Computed values

HSE12s predicts that a ZrNiCuAl(110) slab (F-43m) (thickness t = 6.5 Å) has a work function Φ of 4.00 eV.